DFT results

clean (111) facet of Cu, reaction 2 C3H4F3S* → (C3H4F3S)2 at a full inhibitor layer of CF3C2H4SH (bound by CF3C2H4SH → C3H4SF3* + ½ H2; 6.1 per nm²), in-plane cell area 1.48 nm² by r²SCAN+rVV10 (remark: this method missed its lab check on layers' densities and losses) → reaction energy (to the separated products) 2.73 eV
clean TiN(100), reaction [C5HF6O2]* + MoO2Cl2 → Cl* + [C5HF6O2]MoO2Cl* at a full inhibitor layer of hexafluoroacetylacetone (enol) (bound by Hhfac → C5HO2F6* + ½ H2; 2.8 per nm²), less one molecule per cell,, in-plane cell area 1.78 nm² by rev-vdW-DF2//r²SCAN+rVV10 (remark: not checked against measurements; in the adsorbed product the ligand only bridges to the surface; its electronic state is in doubt; other bonds change too) → reaction energy (from the separated reactants to the adsorbed products) -3.57 eV
OH-terminated amorphous Al₂O₃ (7.2 OH nm⁻²), reaction O-[C8H11O2Si]* + MoO2Cl2 → O-MoOCl2(O[C8H11O2Si])* at a full inhibitor layer of trimethoxy(phenyl)silane (bound by SiPh(OMe)3 + H* → SiC8H11O2* + CH4O; 1.8 per nm²), in-plane cell area 1.11 nm² by r²SCAN+rVV10 (remark: not checked against measurements; one patch of a glass that a learned potential made; the slab has a lower form) → reaction energy (from the separated reactants to the adsorbed products) -1.08 eV
bare W(110), reaction CH3S* + H2O → MeSH + OH* at a full inhibitor layer of methanethiol (bound by MeSH → CH3S* + ½ H2; 8.1 per nm²), 1.48 nm² cell by RPBE//r²SCAN+rVV10 (remark: r2SCAN+rVV10 missed its lab check on layers' densities and losses; other bonds change too; the gaseous product is hardly bound there) → reaction energy (from the separated reactants to the adsorbed products) 1.96 eV
amorphous WO3 with 4.1 OH per nm² (a model of tungsten's native oxide), carrying the product of O-H* + Ru(C6H6)(chd) → O-Ru(C6H6)(chd·H)*, reaction Ru(C6H6)(chd·H)* + H2 → RuH(C6H6)* + chd·H2, 1.46 nm² cell by r²SCAN+rVV10 (remark: not checked against measurements; one patch of a glass that a learned potential made) → reaction energy (from the separated reactants to the separated products) 0.01 eV
OH-terminated amorphous HfO₂ (6.7 OH nm⁻²), reaction C2H6ClOSi* + H* → C2H7ClOSi at a full inhibitor layer of dichlorodimethylsilane (bound by SiMe2Cl2 + H* → SiC2H6Cl* + HCl; 3.3 per nm²), in-plane cell area 1.19 nm² by r²SCAN+rVV10 (remark: this method missed its lab check on layers' densities and losses; one patch of a glass that a learned potential made) → reaction energy (to the adsorbed products) 0.63 eV, reaction energy (to the separated products) 1.57 eV, desorption energy of the gaseous product 0.93 eV
methylated amorphous SiO2 (a model of SiOCH), with 2.8 Si-CH3 and 1.4 OH per nm², carrying the product of O-H* + Ru(EtCp)(NC4H4) → O-Ru(EtCp)* + pyrrole, reaction Ru(EtCp)* + H2 → RuH* + EtCpH, in-plane cell area 1.45 nm² by rev-vdW-DF2//r²SCAN+rVV10 (remark: not checked against measurements; one patch of a glass that a learned potential made; the reference surface relaxed to a lower form; the slab may have a lower form) → reaction energy (from the separated reactants to the separated products) 3.45 eV, reaction energy (from the separated reactants to the separated products, with the surface annealed) 3.34 eV
hydroxylated monoclinic ZrO2(-111), with 4.5 bridging OH per nm², reaction Ru(cymene)(chd) → Ru(cymene)* + chd (Ru(cymene)(chd) = (1,3-cyclohexadiene)(p-cymene)ruthenium), 1.33 nm² cell by HSE06-D3(BJ)//r²SCAN+rVV10 (remark: not checked against measurements; other bonds change too) → reaction energy (from the separated reactants to the adsorbed products) -0.06 eV, reaction energy (from the separated reactants to the separated products) 0.70 eV, desorption energy of the gaseous product 0.77 eV